Computed values

1. Cr2Ni in Fd-3m: DFT-HSE06 calculated bandgap 0.00 eV
2. Li3SbSe2Te2 in Cmm2: HISS calculated bandgap 2.35 eV
3. Mg2Cd2Zn2Se5S in C2: DFT-HSE06 calculated bandgap 2.37 eV
4. Hf3Mg2 in R-3m: DFT-PBEsol calculated bandgap 0.00 eV
5. Ti2SnN in R-3m, at the lattice parameters of Ti2GeN: rVV10 calculated bandgap 0.00 eV
6. scheelite CaWO4, under 12 GPa: DFT-r2SCAN calculated bandgap 4.55 eV
7. Hf3NbCN3 in Pmmm, at the lattice parameters of Hf3ZrCN3: DFT-PBEsol calculated bandgap 0.00 eV
8. WCo4Al3 in I4/mmm: DFT-HSE06 calculated bandgap 0.00 eV
9. BaSr2Pb3SeS5 in Cm: DFT-r2SCAN calculated bandgap 2.09 eV
10. Y3Sc2GaN6 in C2/m: DFT-HSE06 calculated bandgap 1.46 eV
11. Ti6C3N2 in C2/m: AM05 calculated bandgap 0.00 eV
12. SrPtSeO6 in P312: BEEF-vdW calculated bandgap 1.95 eV
13. Sn2Cd3SSe4 in R3m, at the lattice parameters of Sn2Ge3SSe4: DFT-PBEsol calculated bandgap 0.00 eV
14. Zr2AlO in P6_3/mmc: HSE12 calculated bandgap 0.00 eV
15. MgHgIn2F10 in P-1: DD-r2SCANH calculated bandgap 7.45 eV
16. Ca2Mg3Pd2 in C2/m, +2% (001) biaxial strain, out-of-plane dimension fixed: DFT-r2SCAN calculated bandgap 0.00 eV
17. Cd5S4Se in I-4: DSH calculated bandgap 2.44 eV
18. RbSrSbCl6 in P312, on the lattice of RbCaSbCl6: DFT-HSE06 calculated bandgap 4.42 eV
19. CsNaCdTe2 in I-4m2: SCAN+rVV10 calculated bandgap 1.53 eV
20. RbAg2RhF6 in R-3, (11-20)-plane biaxial strain: +0.8%: rVV10 calculated bandgap 1.29 eV
21. Mg3Zn2S3Se2 in R3m, under 1 GPa: DFT-HSE06 calculated bandgap 3.20 eV
22. CaMg2P2O8 in P-3, at the lattice parameters of SrMg2P2O8: RS-DDH calculated bandgap 8.79 eV
23. Cs5K3S2Se2 in Cm, +1.2% strain applied along the [100] axis: optB88-vdW calculated bandgap 1.72 eV
24. SrH2CaO2BrCl in Cm: DD-r2SCANH calculated bandgap 7.87 eV